Calculated properties

Compound & Space group & Method & Remark & E$_{mix}$ (ref. Li$_4$OBr$_2$ and Li$_4$OCl$_2$, both I4/mmm) [meV/atom] \\
\hline
Li$_4$OBrCl & Cmcm & CAM-B3LYP & doubtful: it includes the strain energy of another functional's geometry & 6.145 \\
Li$_8$O$_2$BrCl$_3$ & Amm2 & DFT (PBEsol) & - & 3.998 \\